Computed values

Crystal & Space group & System & Theory & Remark & Result & measured \\
\hline
nickel(IV) oxide (NiO2) & - & nitrogen-for-oxygen substitution (N_O) in a sheet, substituted fraction x = 1/24 & HISS & doubtful: the cell isn't fully relaxed & computed largest spacing between adjacent energy levels near the Fermi level 2.901 eV; computed gap between the highest occupied and lowest unoccupied levels 2.901 eV; net spin magnetisation per cell 1 μB; maximum site-projected spin moment 0.718 μB & - \\
Y2VO5 & C2/c, no. 15 & - & HSE & - & computed largest spacing between adjacent energy levels near the Fermi level 2.775 eV; computed gap between the highest occupied and lowest unoccupied levels 2.775 eV; maximum site-projected spin moment 0.769 μB & - \\
indium(II) sulfide (InS) & - & germanium-for-indium substitution (Ge_In) in a sheet, substituted fraction x = 1/18 & HSE12s & - & computed largest spacing between adjacent energy levels near the Fermi level 1.784 eV; maximum site-projected spin moment 0.123 μB & - \\
K2NaInBr4 & P2/m, no. 10 & lead-for-sodium substitution (Pb_Na), substituted fraction x = 1/4 & r2SCAN+rVV10 & - & computed largest spacing between adjacent energy levels near the Fermi level 1.822 eV; computed gap between the highest occupied and lowest unoccupied levels 0.908 eV & - \\
Cd2HgS3 & Cm, no. 8 & copper-for-cadmium substitution (Cu_Cd) (site 4 of 4), substituted fraction x = 1/12 & HSE & - & computed largest spacing between adjacent energy levels near the Fermi level 0.730 eV; maximum site-projected spin moment 0.335 μB & - \\
dilithium tetraborate (Li2B4O7) & I4_1cd, no. 110 & - & HSE & - & computed largest spacing between adjacent energy levels near the Fermi level 7.501 eV; computed gap between the highest occupied and lowest unoccupied levels 7.501 eV & optical gap 7.3 eV (absorption edge) \\
NaAgIn2Te4 & I-4, no. 82 & cadmium-for-sodium substitution (Cd_Na), substituted fraction x = 1/4 & DFT-LDA & - & computed largest spacing between adjacent energy levels near the Fermi level 0.274 eV; computed gap between the highest occupied and lowest unoccupied levels 0.000 eV & - \\
BeB2C2 & Pmmn & neutral Li interstitial, 40-atom cell & HSE & - & computed largest spacing between adjacent energy levels near the Fermi level 0.827 eV; computed gap between the highest occupied and lowest unoccupied levels 0.000 eV & - \\
PNF2 & Cmc2_1, no. 36 & - & GW (G0W0 from r2SCAN) & - & computed largest spacing between adjacent energy levels near the Fermi level 9.108 eV; computed gap between the highest occupied and lowest unoccupied levels 9.108 eV & - \\
RbCrCl3 & P-1, no. 2 & neutral chromium vacancy (V_Cr) (4-fold site), 30-atom host supercell & r²SCAN & not the ground state & computed largest spacing between adjacent energy levels near the Fermi level 0.652 eV; computed gap between the highest occupied and lowest unoccupied levels 0.497 eV & - \\
In4Ga4S3Se5 & P3m1, no. 156 & neutral indium vacancy (V_In) (site 4 of 4), 48-atom host supercell & HSE06+D3(BJ) & - & computed largest spacing between adjacent energy levels near the Fermi level 0.444 eV; computed gap between the highest occupied and lowest unoccupied levels 0.000 eV & - \\
silver aluminum disulfide (AgAlS2) & P3m1, no. 156 & tellurium-for-sulfur substitution (Te_S) (4-fold site), 5.56% Te-doped & HSE12 & - & computed largest spacing between adjacent energy levels near the Fermi level 2.692 eV; computed gap between the highest occupied and lowest unoccupied levels 2.692 eV & undoped AgAlS2 (chalcopyrite, I-42d): band gap 3.13 eV \\
Ga5AlN4P2 & P3, no. 143 & - & rMS-RPBEl & - & computed largest spacing between adjacent energy levels near the Fermi level 0.641 eV; computed gap between the highest occupied and lowest unoccupied levels 0.641 eV & - \\
RbGaH2 & Pnma, no. 62 & cesium-for-rubidium substitution (Cs_Rb), substituted fraction x = 1/16 & HSE & - & computed largest spacing between adjacent energy levels near the Fermi level 2.064 eV; computed gap between the highest occupied and lowest unoccupied levels 2.064 eV & - \\
Cd4Zn2S5Te & P3m1, no. 156 & neutral sulfur vacancy (V_S) (site 2 of 5), 36-atom host supercell & DSH & - & computed largest spacing between adjacent energy levels near the Fermi level 1.589 eV; computed gap between the highest occupied and lowest unoccupied levels 1.589 eV & - \\
SnGeBi4Te8 & - & antimony-for-bismuth substitution (Sb_Bi) (site 1 of 2) in a sheet, 25% Sb-doped & HSE & - & computed largest spacing between adjacent energy levels near the Fermi level 1.005 eV; computed gap between the highest occupied and lowest unoccupied levels 1.005 eV & - \\
InGaAlSb3 & P3m1, no. 156 & neutral fluorine interstitial (F_i), 36-atom host supercell & HSE & - & computed largest spacing between adjacent energy levels near the Fermi level 0.369 eV; computed gap between the highest occupied and lowest unoccupied levels 0.000 eV & - \\
VInSbF6 & P3, no. 143 & - & HSE & - & computed largest spacing between adjacent energy levels near the Fermi level 2.584 eV; computed gap between the highest occupied and lowest unoccupied levels 2.584 eV; maximum site-projected spin moment 2.694 μB & - \\
SrB2S4 & P2/m & O substituting for S (site 2 of 2), 1 in 16 & HSE & - & computed largest spacing between adjacent energy levels near the Fermi level 3.496 eV; computed gap between the highest occupied and lowest unoccupied levels 3.496 eV & - \\
Cd3ZnS3Te & R3m, no. 160 & selenium-for-tellurium substitution (Se_Te), substituted fraction x = 1/4 & HSE & - & computed largest spacing between adjacent energy levels near the Fermi level 1.808 eV; computed gap between the highest occupied and lowest unoccupied levels 1.808 eV & - \\
Ga5Al2Sb7 & P1, no. 1 & lead-for-gallium substitution (Pb_Ga) (site 1 of 3), substituted fraction x = 1/10 & HSE & - & computed largest spacing between adjacent energy levels near the Fermi level 0.581 eV; computed gap between the highest occupied and lowest unoccupied levels 0.000 eV & - \\
Cs3Rb2AuBi2 & R-3m, no. 166 & neutral rubidium vacancy (V_Rb), 32-atom host supercell & HSE & - & computed largest spacing between adjacent energy levels near the Fermi level 0.749 eV; net spin magnetisation per cell 1 μB; maximum site-projected spin moment 0.062 μB & - \\
TaVO5 & Pnma, no. 62 & - & B3PW91 & - & computed largest spacing between adjacent energy levels near the Fermi level 3.827 eV; computed gap between the highest occupied and lowest unoccupied levels 3.827 eV & - \\
Pb2Cd2SnS5 & R-3m, no. 166 & - & HSE & doubtful: the cells may differ in a second way, such as a distortion that only some of them made, so their differences needn't come from the stated change & computed largest spacing between adjacent energy levels near the Fermi level 0.893 eV & - \\